Relaxed structures from a DFT study of Ti on Ni's site at the antiphase boundary on (112) in NiAl (Pm-3m)

They can include metastable forms and reference structures, such as a clean host or a free molecule. Learned potentials proposed many of the starting structures, and made any amorphous part.

A guest at one site (Al84Ni83Ti), relaxed in r2SCAN:
168
Lattice="8.1003 0 0 0 9.9208 0 -2.0251 -2.4997 24.6949" pbc="T T T"
Al 2.025 0.832 0.503
Al 6.075 0.829 0.505
Ni 2.025 3.314 0.508
Ni 6.075 3.31 0.506
Al 2.027 5.792 0.502
Al 6.074 5.79 0.504
Ni 2.025 8.271 0.506
Ni 6.075 8.27 0.507
Ni 4.05 1.645 1.675
Ni 0 1.653 1.67
Al 0 4.131 1.669
Al 4.051 4.127 1.674
Ni 0 6.61 1.665
Ni 4.05 6.609 1.672
Al 0 9.092 1.667
Al 4.05 9.088 1.674
Ni 2.024 -0.01 2.838
Ni 6.077 -0.011 2.838
Al 2.027 2.47 2.836
Al 6.074 2.469 2.837
Ni 2.027 4.953 2.834
Ni 6.074 4.952 2.835
Al 2.027 7.431 2.836
Al 6.074 7.43 2.837
Al 0 0.813 4
Al 4.051 0.804 4.009
Ni 0 3.29 3.995
Ni 4.05 3.279 4.007
Al 0 5.776 3.995
Al 4.05 5.766 4.009
Ni 4.05 8.241 4.01
Ni 0 8.256 3.99
Ni 2.022 1.634 5.17
Ni 6.079 1.632 5.171
Al 2.028 4.117 5.162
Al 6.073 4.116 5.163
Ni 2.025 6.595 5.171
Ni 6.076 6.595 5.173
Al 2.025 9.075 5.168
Al 6.075 9.074 5.169
Ni 0 0.001 6.337
Ni 4.05 -0.038 6.345
Al 4.051 2.441 6.345
Al 0 2.461 6.336
Ni 4.051 4.93 6.349
Ni 0 4.951 6.313
Al 0 7.427 6.325
Al 4.05 7.402 6.357
Al 2.023 0.793 7.502
Al 6.076 0.791 7.502
Ni 2.034 3.285 7.475
Ni 6.067 3.284 7.476
Al 2.031 5.763 7.51
Al 6.07 5.761 7.512
Ni 2.019 8.238 7.486
Ni 6.081 8.236 7.486
Al 0.001 4.123 8.605
Al 0 -0.859 8.666
Ni 0 1.645 8.722
Ni 4.049 1.569 8.705
Al 4.051 4.069 8.69
Ni 0.001 6.618 8.661
Al 4.05 9.01 8.682
Ni 4.05 6.53 8.751
Ni 2.015 -0.025 9.803
Ni 6.082 -0.03 9.801
Al 2.092 2.463 9.784
Al 6.007 2.458 9.783
Ni 1.971 4.93 9.828
Ni 6.131 4.927 9.831
Al 2.029 7.473 9.826
Al 6.072 7.47 9.826
Al 4.05 0.576 10.969
Al -0.003 0.66 10.979
Al 4.051 5.553 10.979
Al 0.002 5.875 10.962
Ni 4.051 3.076 11.138
Ni 4.051 8.015 11.11
Ni 0.001 8.205 11.075
Ti -0.003 3.323 11.208
Ni 2.064 -0.677 12.301
Ni 6.036 -0.676 12.301
Ni 2.024 4.301 12.295
Ni 6.076 4.299 12.3
Al 2.089 1.779 12.4
Al 6.011 1.779 12.401
Al 2.072 6.784 12.417
Al 6.031 6.783 12.417
Al 0 -0.026 13.532
Ni 0 2.49 13.519
Ni 0.001 7.458 13.53
Al 4.05 -0.01 13.575
Ni 4.05 2.495 13.636
Al 4.05 4.943 13.584
Al 0 4.986 13.559
Ni 4.051 7.475 13.61
Ni 2.017 0.865 14.679
Ni 6.083 0.865 14.679
Al 2.01 3.365 14.691
Al 6.089 3.365 14.692
Ni 2.034 5.843 14.679
Ni 6.066 5.843 14.679
Al 2.017 8.325 14.699
Al 6.084 8.325 14.699
Ni 0 -0.782 15.869
Ni 4.05 -0.813 15.898
Al 0 1.688 15.871
Al 4.05 1.667 15.885
Ni 4.049 4.142 15.896
Ni 0 4.169 15.896
Al 4.05 6.634 15.885
Al 0 6.651 15.856
Al 2.023 0.028 17.035
Al 6.077 0.027 17.035
Ni 2.023 2.505 17.035
Ni 6.077 2.505 17.034
Al 2.022 4.99 17.032
Al 6.078 4.99 17.031
Ni 2.025 7.465 17.034
Ni 6.075 7.466 17.034
Al 0 -1.63 18.199
Al 4.05 -1.642 18.211
Ni 0 0.849 18.201
Ni 4.05 0.84 18.205
Al 0 3.329 18.209
Al 4.05 3.318 18.212
Ni 0 5.815 18.203
Ni 4.05 5.79 18.206
Ni 2.026 -0.811 19.372
Ni 6.074 -0.812 19.371
Al 2.024 1.668 19.37
Al 6.076 1.669 19.37
Ni 2.028 4.153 19.374
Ni 6.073 4.153 19.373
Al 2.026 6.629 19.368
Al 6.074 6.629 19.367
Al 0 0.011 20.535
Al 4.05 0.008 20.538
Ni 0 2.492 20.534
Ni 4.05 2.486 20.537
Al 0 4.971 20.536
Al 4.05 4.968 20.54
Ni 0 7.448 20.527
Ni 4.05 7.448 20.538
Al 2.024 -1.651 21.703
Al 6.076 -1.65 21.702
Ni 2.025 0.828 21.704
Ni 6.074 0.83 21.703
Al 2.024 3.309 21.703
Al 6.076 3.31 21.702
Ni 2.027 5.791 21.703
Ni 6.073 5.792 21.7
Ni 0 -0.83 22.863
Ni 4.05 -0.831 22.869
Al 0 1.65 22.868
Al 4.05 1.649 22.869
Ni 0 4.13 22.866
Ni 4.05 4.128 22.867
Al 0 6.611 22.867
Al 4.05 6.61 22.87
Al 2.023 -0.012 24.036
Al 6.077 -0.01 24.033
Ni 2.025 2.467 24.036
Ni 6.075 2.471 24.036
Al 2.025 4.95 24.034
Al 6.075 4.952 24.031
Ni 2.025 7.43 24.036
Ni 6.076 7.432 24.035

A guest at one site (Al84Ni83Ti, net moment 0.6 μB), relaxed in r2SCAN:
168
Lattice="8.1003 0 0 0 9.9208 0 -2.0251 -2.4997 24.6949" pbc="T T T"
Al 2.025 0.824 0.502
Al 6.076 0.823 0.505
Ni 2.025 3.303 0.502
Ni 6.075 3.303 0.504
Al 2.026 5.785 0.499
Al 6.075 5.783 0.503
Ni 2.025 8.266 0.501
Ni 6.075 8.263 0.504
Ni 0 1.644 1.666
Ni 4.05 1.644 1.665
Al -0.001 4.122 1.669
Al 4.051 4.123 1.668
Ni 0.001 6.6 1.666
Ni 4.049 6.601 1.667
Al -0.001 9.083 1.666
Al 4.052 9.083 1.665
Ni 2.025 -0.019 2.83
Ni 6.076 -0.022 2.839
Al 2.025 2.462 2.833
Al 6.076 2.46 2.837
Ni 2.025 4.944 2.831
Ni 6.075 4.939 2.841
Al 2.025 7.42 2.828
Al 6.075 7.418 2.832
Al 0.001 0.802 3.997
Al 4.05 0.803 3.996
Ni 0.002 3.277 3.999
Ni 4.049 3.277 3.998
Al 0 5.758 4.001
Al 4.05 5.759 4.001
Ni 0.004 8.233 3.989
Ni 4.046 8.235 3.989
Ni 2.025 1.629 5.173
Ni 6.076 1.619 5.175
Al 2.025 4.107 5.158
Al 6.076 4.096 5.171
Ni 2.025 6.6 5.171
Ni 6.075 6.583 5.172
Al 2.025 9.068 5.154
Al 6.076 9.06 5.158
Ni 0 -0.037 6.314
Ni 4.052 -0.037 6.311
Al -0.002 2.438 6.35
Al 4.054 2.439 6.349
Ni 0.003 4.914 6.326
Ni 4.048 4.916 6.326
Al 0 7.394 6.33
Al 4.049 7.395 6.329
Al 2.026 0.808 7.477
Al 6.075 0.792 7.495
Ni 6.076 3.243 7.516
Ni 2.026 3.289 7.481
Al 2.025 5.746 7.482
Al 6.075 5.732 7.489
Ni 6.073 8.219 7.479
Ni 2.024 8.259 7.495
Al -0.035 9.003 8.641
Al 4.081 9.006 8.639
Al -0.007 4.066 8.683
Al 4.059 4.068 8.682
Ni -0.02 6.531 8.682
Ni 4.07 6.534 8.681
Ni 0.027 1.579 8.757
Ni 4.025 1.581 8.755
Ni 6.071 -0.086 9.725
Al 6.075 2.504 9.842
Al 2.029 2.612 9.834
Ni 6.075 4.948 9.789
Ni 2.026 4.955 9.791
Al 2.024 7.318 9.752
Al 6.075 7.43 9.825
Ti 2.022 -0.034 10.062
Al -0.013 5.627 10.976
Al 4.064 5.633 10.975
Al -0.234 0.702 11.062
Al 4.277 0.71 11.063
Ni -0.01 3.138 11.114
Ni 4.067 3.149 11.118
Ni 0.053 8.143 11.056
Ni 3.998 8.147 11.055
Ni 6.074 -0.601 12.303
Ni 2.024 4.335 12.277
Ni 6.08 4.384 12.274
Ni 2.026 -0.65 12.393
Al 2.024 1.818 12.366
Al 2.024 6.819 12.373
Al 6.077 6.833 12.404
Al 6.076 1.941 12.489
Al 4.051 4.947 13.545
Al 0.001 4.951 13.548
Al -0.003 0 13.594
Al 4.052 -0.002 13.594
Ni 0.016 2.506 13.604
Ni 4.034 2.503 13.604
Ni 0.008 7.477 13.557
Ni 4.043 7.473 13.555
Ni 2.026 5.849 14.642
Ni 2.025 0.892 14.687
Ni 6.075 0.887 14.701
Al 2.025 3.378 14.684
Al 6.075 3.391 14.717
Ni 6.075 5.849 14.66
Al 2.026 8.32 14.733
Al 6.075 8.333 14.697
Ni -0.004 -0.794 15.901
Ni 4.054 -0.794 15.902
Al 0.002 1.693 15.884
Al 4.048 1.693 15.884
Ni 0.002 4.172 15.88
Ni 4.049 4.171 15.879
Al 0.001 6.652 15.857
Al 4.049 6.651 15.857
Al 2.025 0.034 17.041
Al 6.075 0.031 17.043
Ni 2.025 2.513 17.035
Ni 6.075 2.506 17.048
Al 2.025 4.997 17.02
Al 6.075 4.997 17.026
Ni 2.025 7.466 17.041
Ni 6.075 7.468 17.033
Al 0.001 -1.634 18.211
Al 4.05 -1.634 18.211
Ni -0.001 0.849 18.208
Ni 4.052 0.85 18.209
Al 0 3.331 18.205
Al 4.049 3.332 18.205
Ni 0 5.806 18.189
Ni 4.049 5.807 18.19
Ni 2.025 -0.8 19.38
Ni 6.076 -0.805 19.378
Al 2.025 1.674 19.37
Al 6.075 1.674 19.374
Ni 2.025 4.155 19.367
Ni 6.075 4.159 19.369
Al 2.025 6.633 19.368
Al 6.075 6.633 19.366
Al 0 0.012 20.539
Al 4.05 0.012 20.54
Ni 0 2.494 20.533
Ni 4.05 2.493 20.534
Al 0 4.974 20.532
Al 4.049 4.974 20.532
Ni -0.001 7.451 20.537
Ni 4.051 7.451 20.537
Al 2.025 -1.65 21.702
Al 6.075 -1.65 21.702
Ni 2.025 0.831 21.704
Ni 6.075 0.832 21.704
Al 2.025 3.312 21.699
Al 6.075 3.313 21.7
Ni 2.025 5.793 21.7
Ni 6.075 5.792 21.7
Ni 0 -0.832 22.869
Ni 4.05 -0.834 22.868
Al 0 1.65 22.867
Al 4.05 1.649 22.867
Ni 0 4.129 22.862
Ni 4.05 4.129 22.863
Al 0 6.608 22.867
Al 4.05 6.607 22.868
Al 2.026 -0.013 24.032
Al 6.074 -0.013 24.032
Ni 2.026 2.466 24.03
Ni 6.075 2.466 24.032
Al 2.025 4.947 24.031
Al 6.075 4.947 24.031
Ni 2.025 7.429 24.032
Ni 6.076 7.428 24.031

A guest at one site (Al84Ni83Ti, net moment 0.3 μB), relaxed in r2SCAN:
168
Lattice="8.1003 0 0 0 9.9208 0 -2.0251 -2.4997 24.6949" pbc="T T T"
Al 2.026 0.841 0.501
Al 6.075 0.842 0.499
Ni 2.026 3.324 0.496
Ni 6.074 3.326 0.496
Al 2.027 5.803 0.5
Al 6.074 5.804 0.499
Ni 2.022 8.281 0.505
Ni 6.078 8.282 0.504
Ni 0.001 1.673 1.667
Ni 4.05 1.674 1.668
Al 0 4.157 1.659
Al 4.05 4.157 1.666
Ni 0 6.633 1.66
Ni 4.05 6.638 1.682
Al 0 9.112 1.67
Al 4.051 9.114 1.669
Ni 2.018 0.025 2.837
Ni 6.083 0.024 2.838
Al 2.026 2.509 2.825
Al 6.075 2.508 2.825
Ni 2.023 4.988 2.836
Ni 6.079 4.988 2.836
Al 2.021 7.466 2.84
Al 6.079 7.466 2.839
Al 0 0.857 4.008
Al 4.05 0.853 3.988
Ni 0 3.338 3.984
Ni 4.05 3.335 3.994
Al 0 5.825 3.998
Al 4.05 5.814 4.014
Ni 0 8.315 4.027
Ni 4.05 8.287 4.004
Ni 2.037 1.694 5.145
Ni 6.064 1.693 5.145
Al 2.03 4.176 5.173
Al 6.071 4.175 5.173
Ni 2.017 6.652 5.175
Ni 6.084 6.651 5.176
Al 2.019 9.126 5.168
Al 6.083 9.125 5.168
Ni 4.051 0.018 6.293
Al 4.05 2.53 6.343
Al 0 2.555 6.283
Ni 0 5.038 6.322
Ni 0.001 0.071 6.409
Ni 4.05 4.984 6.361
Al 0.001 7.486 6.367
Al 4.051 7.47 6.351
Al 2.12 0.86 7.451
Al 5.981 0.86 7.452
Ni 2.006 3.338 7.535
Ni 6.095 3.338 7.536
Al 2.029 5.855 7.511
Al 6.071 5.855 7.511
Ni 2.038 8.316 7.508
Ni 6.064 8.316 7.508
Al 4.051 -0.776 8.7
Ni 4.05 1.74 8.749
Al 4.05 4.217 8.688
Al 0 4.253 8.669
Ni 4.05 6.694 8.74
Al 0 9.003 8.735
Ti 0.001 1.672 8.819
Ni 0 6.635 8.786
Ni 2.015 0.2 9.79
Ni 6.087 0.197 9.788
Ni 2.041 5.169 9.814
Ni 6.057 5.167 9.814
Al 5.959 2.749 9.933
Al 2.143 2.752 9.934
Al 2.041 7.627 9.877
Al 6.06 7.625 9.877
Al 4.052 0.712 11
Al -0.001 5.469 11.028
Al 4.049 5.676 11.006
Al 0 0.401 11.118
Ni 0.001 2.942 11.073
Ni 4.051 8.164 11.12
Ni 4.052 3.175 11.245
Ni 0 7.88 11.184
Ni 1.985 -0.718 12.262
Ni 6.117 -0.718 12.261
Ni 1.97 4.248 12.251
Ni 6.132 4.247 12.25
Al 1.989 1.752 12.388
Al 6.113 1.752 12.388
Al 1.985 6.711 12.387
Al 6.114 6.71 12.387
Al 4.05 -0.142 13.512
Al 4.05 4.813 13.508
Ni 4.049 7.322 13.523
Al 0 -0.086 13.628
Ni 0 2.436 13.595
Ni 4.051 2.354 13.573
Al -0.001 4.879 13.584
Ni -0.001 7.408 13.618
Ni 2.044 0.794 14.658
Ni 6.056 0.793 14.658
Al 2.03 3.285 14.676
Al 6.07 3.285 14.677
Ni 2.042 5.751 14.651
Ni 6.057 5.753 14.653
Al 2.038 8.242 14.681
Al 6.061 8.242 14.681
Al 4.049 6.566 15.843
Ni -0.001 -0.897 15.894
Ni 4.05 -0.875 15.858
Al 0 1.601 15.867
Al 4.05 1.603 15.863
Ni 0 4.073 15.883
Ni 4.05 4.082 15.858
Al 0 6.555 15.869
Al 2.027 -0.041 17.021
Al 6.072 -0.041 17.021
Ni 2.029 2.436 17.022
Ni 6.071 2.436 17.023
Al 2.028 4.92 17.016
Al 6.072 4.919 17.016
Ni 2.031 7.393 17.022
Ni 6.069 7.391 17.021
Al -0.001 -1.698 18.203
Al 4.05 -1.684 18.191
Ni -0.001 0.781 18.189
Ni 4.05 0.797 18.192
Al 0 3.263 18.199
Al 4.05 3.277 18.192
Ni -0.001 5.737 18.19
Ni 4.05 5.76 18.183
Ni 2.026 -0.849 19.368
Ni 6.073 -0.849 19.368
Al 2.024 1.628 19.358
Al 6.076 1.628 19.359
Ni 2.025 4.113 19.363
Ni 6.075 4.113 19.363
Al 2.025 6.588 19.358
Al 6.075 6.588 19.358
Al -0.001 -0.023 20.527
Al 4.05 -0.017 20.527
Ni -0.001 2.456 20.53
Ni 4.05 2.466 20.522
Al 0 4.938 20.529
Al 4.049 4.944 20.525
Ni 0 7.416 20.53
Ni 4.05 7.424 20.523
Al 2.025 -1.671 21.697
Al 6.075 -1.671 21.696
Ni 2.023 0.808 21.692
Ni 6.076 0.812 21.699
Al 2.025 3.291 21.693
Al 6.075 3.291 21.692
Ni 2.024 5.772 21.695
Ni 6.076 5.77 21.694
Ni -0.001 -0.842 22.861
Ni 4.051 -0.84 22.856
Al 0.002 1.639 22.861
Al 4.048 1.641 22.858
Ni 0.001 4.117 22.86
Ni 4.05 4.12 22.856
Al 0 6.599 22.865
Al 4.05 6.601 22.862
Al 2.026 -0.009 24.028
Al 6.075 -0.011 24.029
Ni 2.025 2.472 24.025
Ni 6.076 2.467 24.02
Al 2.026 4.951 24.032
Al 6.075 4.95 24.026
Ni 2.025 7.431 24.03
Ni 6.075 7.431 24.029

A guest at one site (Al84Ni83Ti, net moment 1.5 μB), relaxed in r2SCAN:
168
Lattice="8.1003 0 0 0 9.9208 0 -2.0251 -2.4997 24.6949" pbc="T T T"
Al 2.024 0.733 0.507
Al 6.075 0.828 0.504
Ti 2.026 3.318 0.504
Ni 6.075 3.32 0.516
Al 6.076 5.808 0.513
Al 2.027 5.903 0.513
Ni 2.025 8.279 0.514
Ni 6.075 8.279 0.514
Ni 0.018 1.696 1.672
Ni 4.032 1.697 1.672
Al -0.088 4.194 1.748
Al 4.139 4.196 1.747
Ni -0.011 6.656 1.699
Ni 4.063 6.658 1.699
Al -0.007 9.117 1.687
Al 4.057 9.118 1.687
Ni 6.076 0.06 2.836
Ni 2.026 4.962 2.842
Ni 2.026 0.006 2.878
Al 6.076 2.507 2.871
Ni 6.076 5.022 2.901
Al 2.026 7.465 2.868
Al 6.076 7.488 2.865
Al 2.024 2.467 2.966
Al -0.006 0.851 4.039
Al 4.056 0.852 4.039
Al 0.005 5.825 4.047
Al 4.046 5.826 4.047
Ni 0.003 8.298 4.029
Ni 4.048 8.299 4.028
Ni -0.011 3.334 4.06
Ni 4.061 3.334 4.058
Ni 2.025 1.672 5.239
Ni 6.075 1.693 5.21
Al 2.025 4.164 5.213
Al 6.075 4.176 5.215
Ni 2.026 6.625 5.194
Ni 6.076 6.659 5.203
Al 2.025 9.118 5.207
Al 6.075 9.137 5.193
Ni 0.003 0.036 6.379
Ni 4.047 0.036 6.378
Al -0.002 2.508 6.391
Al 4.052 2.509 6.391
Ni 0.005 4.999 6.382
Ni 4.045 5.001 6.381
Al 0.002 7.473 6.377
Al 4.049 7.474 6.376
Al 6.075 0.867 7.54
Ni 2.025 3.344 7.533
Ni 6.075 3.354 7.524
Al 2.025 5.824 7.542
Al 6.075 5.831 7.537
Ni 2.025 8.303 7.53
Ni 6.076 8.312 7.515
Al 2.025 0.858 7.556
Al 0 -0.826 8.716
Al 4.05 -0.826 8.716
Al 0 4.134 8.717
Al 4.051 4.134 8.717
Ni 0.003 6.628 8.743
Ni 4.047 6.628 8.743
Ni -0.001 1.665 8.753
Ni 4.051 1.664 8.753
Ni 2.025 0.068 9.84
Ni 6.075 0.067 9.824
Ni 2.025 5.026 9.828
Ni 6.075 5.029 9.818
Al 6.075 7.539 9.846
Al 2.025 2.579 9.856
Al 6.075 2.581 9.851
Al 2.025 7.539 9.855
Al -0.005 0.677 11
Al 4.055 0.678 11.002
Al -0.002 5.64 10.995
Al 4.052 5.64 10.996
Ni -0.001 3.145 11.118
Ni 4.05 3.146 11.12
Ni -0.002 8.108 11.116
Ni 4.052 8.107 11.116
Ni 2.025 -0.664 12.275
Ni 6.074 -0.654 12.269
Ni 2.025 4.3 12.269
Ni 6.075 4.309 12.262
Al 2.023 1.805 12.385
Al 6.076 1.814 12.386
Al 2.025 6.767 12.386
Al 6.075 6.775 12.384
Al 0 -0.091 13.533
Al 4.05 -0.092 13.535
Al -0.001 4.871 13.527
Al 4.051 4.869 13.529
Ni 0.001 2.422 13.563
Ni 4.049 2.417 13.559
Ni 0 7.382 13.558
Ni 4.049 7.381 13.56
Ni 2.024 0.822 14.639
Ni 6.075 0.823 14.637
Ni 2.025 5.78 14.638
Ni 6.075 5.783 14.637
Al 2.027 3.314 14.663
Al 6.073 3.316 14.663
Al 2.025 8.273 14.669
Al 6.075 8.275 14.668
Al -0.001 1.62 15.84
Al 4.05 1.619 15.842
Ni 0 4.096 15.847
Al 0 6.581 15.839
Al 4.05 6.579 15.845
Ni 0 -0.861 15.858
Ni 4.05 -0.865 15.861
Ni 4.05 4.097 15.855
Al 2.026 -0.027 17
Al 6.074 -0.027 17
Ni 2.026 2.448 16.996
Ni 6.073 2.449 16.996
Al 2.026 4.935 17.001
Al 6.074 4.935 17
Ni 2.022 7.405 17.005
Ni 6.078 7.406 17.005
Al 0 -1.683 18.177
Al 4.05 -1.688 18.18
Ni 0 0.799 18.166
Ni 4.05 0.793 18.174
Al 0 3.283 18.164
Al 4.05 3.277 18.178
Ni 0 5.762 18.167
Ni 4.049 5.754 18.183
Ni 6.08 -0.851 19.342
Ni 2.02 -0.849 19.342
Al 2.027 1.632 19.331
Al 6.074 1.631 19.331
Ni 2.022 4.114 19.344
Ni 6.078 4.114 19.344
Al 2.023 6.587 19.345
Al 6.077 6.587 19.345
Al 0 -0.021 20.5
Al 4.051 -0.033 20.498
Ni 4.05 2.449 20.507
Ni 0 2.471 20.476
Al 0 4.946 20.507
Al 4.05 4.927 20.52
Ni 0 7.437 20.524
Ni 4.05 7.404 20.512
Al 2.02 -1.69 21.671
Al 6.08 -1.691 21.671
Ni 2.038 0.798 21.654
Ni 6.064 0.797 21.656
Al 2.032 3.284 21.679
Al 6.069 3.284 21.678
Ni 2.022 5.756 21.684
Ni 6.078 5.754 21.684
Al 0.001 1.67 22.742
Ni 4.051 -0.89 22.81
Al 4.051 1.626 22.847
Ni 0 4.128 22.836
Ni 0.001 -0.826 22.873
Ni 4.051 4.074 22.877
Al 0 6.59 22.85
Al 4.05 6.566 22.851
Al 2.118 -0.061 23.968
Al 5.983 -0.063 23.97
Ni 2.007 2.436 24.044
Ni 6.096 2.435 24.043
Al 2.032 4.938 24.028
Al 6.068 4.937 24.029
Ni 2.037 7.398 24.016
Ni 6.063 7.396 24.016

A guest at one site (Al84Ni83Ti, net moment 1.6 μB), relaxed in r2SCAN:
168
Lattice="8.1003 0 0 0 9.9208 0 -2.0251 -2.4997 24.6949" pbc="T T T"
Al 2.018 0.851 0.517
Al 6.082 0.852 0.517
Ni 2.043 3.352 0.506
Ni 6.055 3.354 0.507
Ni 2.013 8.313 0.534
Ni 6.088 8.315 0.534
Al 1.936 5.85 0.577
Al 6.165 5.852 0.576
Ni 0 1.713 1.666
Ni 4.05 1.66 1.705
Al 0 4.162 1.7
Ni 4.05 6.614 1.671
Ni 0 6.675 1.731
Al 0 9.142 1.697
Al 4.05 9.119 1.698
Al 4.049 4.121 1.801
Ni 2.028 0.035 2.865
Ni 6.073 0.036 2.865
Al 2.019 2.504 2.868
Al 6.081 2.505 2.868
Ni 2.012 4.992 2.894
Ni 6.087 4.992 2.893
Al 2.03 7.479 2.876
Al 6.071 7.479 2.876
Al 4.05 0.844 4.042
Al 0 0.863 4.028
Ni 0 3.337 4.033
Al 4.05 5.811 4.049
Ni 0 8.302 4.029
Ni 4.05 8.27 4.018
Ni 4.05 3.314 4.065
Al 0 5.823 4.051
Ni 2.028 1.686 5.209
Ni 6.072 1.686 5.208
Al 2.023 4.164 5.212
Al 6.077 4.165 5.211
Ni 2.03 6.648 5.211
Ni 6.071 6.65 5.211
Al 2.028 9.129 5.197
Al 6.073 9.129 5.197
Ni 0.001 0.039 6.364
Ni 4.05 0.032 6.382
Al 0 2.51 6.378
Al 4.05 2.503 6.393
Ni 0 5.001 6.375
Ni 4.05 4.994 6.384
Al 0 7.475 6.377
Al 4.05 7.47 6.38
Al 2.024 0.862 7.539
Al 6.077 0.863 7.539
Ni 2.024 3.345 7.53
Ni 6.077 3.345 7.53
Al 2.024 5.824 7.54
Al 6.076 5.825 7.54
Ni 2.028 8.308 7.521
Ni 6.073 8.309 7.521
Al 0 -0.827 8.709
Al 4.05 -0.829 8.715
Ni 0 1.664 8.743
Ni 4.05 1.663 8.749
Al 0 4.133 8.713
Al 4.05 4.13 8.717
Ni 0 6.625 8.739
Ni 4.05 6.621 8.742
Ni 2.024 0.063 9.825
Ni 6.076 0.064 9.823
Ni 2.025 5.022 9.823
Ni 6.074 5.025 9.823
Al 2.024 7.535 9.846
Al 6.076 7.536 9.848
Al 2.023 2.574 9.851
Al 6.077 2.576 9.853
Al 0 0.677 10.995
Al 4.051 0.674 10.997
Al 0 5.638 10.992
Al 4.05 5.637 10.994
Ni 0.002 3.146 11.115
Ni 4.049 3.142 11.111
Ni 0.001 8.105 11.111
Ni 4.049 8.103 11.109
Ni 2.026 -0.662 12.268
Ni 6.074 -0.663 12.266
Ni 2.026 4.299 12.266
Ni 6.074 4.296 12.262
Al 2.026 1.805 12.382
Al 6.075 1.803 12.385
Al 2.025 6.768 12.379
Al 6.076 6.765 12.382
Al -0.001 -0.095 13.529
Al 4.051 -0.093 13.531
Al -0.002 4.866 13.524
Al 4.052 4.867 13.526
Ni 0.001 2.417 13.554
Ni 4.05 2.419 13.554
Ni 0 7.378 13.554
Ni 4.051 7.378 13.552
Ni 2.025 0.82 14.635
Ni 6.075 0.816 14.638
Ni 2.025 5.778 14.628
Ni 6.076 5.777 14.634
Al 2.025 3.311 14.66
Al 6.076 3.309 14.664
Al 2.025 8.271 14.662
Al 6.075 8.268 14.668
Al -0.001 1.617 15.837
Al 4.051 1.618 15.837
Ni -0.002 4.097 15.847
Ni 4.051 4.097 15.847
Al -0.002 6.579 15.838
Al 4.052 6.58 15.838
Ni 0.002 -0.867 15.856
Ni 4.048 -0.867 15.856
Al 2.025 -0.028 16.997
Al 6.075 -0.033 17
Ni 2.025 2.447 16.992
Ni 6.075 2.441 17.002
Al 2.025 4.938 16.984
Al 6.075 4.931 16.999
Ni 2.025 7.41 16.995
Ni 6.075 7.403 17.013
Al 0.002 -1.688 18.179
Al 4.048 -1.687 18.179
Ni 0.005 0.792 18.166
Ni 4.045 0.793 18.166
Al -0.002 3.277 18.166
Al 4.052 3.277 18.165
Ni 0.003 5.756 18.169
Ni 4.047 5.756 18.168
Ni 6.075 -0.861 19.348
Al 2.025 1.63 19.328
Al 6.075 1.619 19.326
Ni 2.025 4.128 19.312
Ni 6.075 4.104 19.344
Al 2.025 6.597 19.335
Al 6.075 6.579 19.348
Ni 2.025 -0.828 19.359
Al 0.005 -0.038 20.501
Al 4.045 -0.037 20.501
Ni -0.012 2.449 20.484
Ni 4.063 2.45 20.482
Al -0.006 4.936 20.509
Al 4.057 4.937 20.509
Ni 0.003 7.406 20.512
Ni 4.047 7.407 20.512
Ni 6.075 0.766 21.646
Al 2.027 3.321 21.576
Al 2.025 -1.678 21.679
Al 6.075 -1.701 21.68
Ni 2.025 0.827 21.706
Al 6.075 3.28 21.676
Ni 6.075 5.729 21.711
Ni 2.025 5.781 21.671
Ni -0.013 -0.873 22.843
Ni 4.063 -0.871 22.843
Al -0.089 1.59 22.801
Al 4.14 1.592 22.8
Ni 0.02 4.088 22.87
Ni 4.032 4.089 22.871
Al -0.007 6.59 22.86
Al 4.057 6.59 22.86
Al 2.024 -0.114 24.031
Al 6.075 -0.019 24.031
Ti 2.025 2.471 24.036
Ni 6.075 2.471 24.036
Al 6.076 4.961 24.041
Al 2.026 5.056 24.041
Ni 2.025 7.431 24.036
Ni 6.075 7.431 24.036
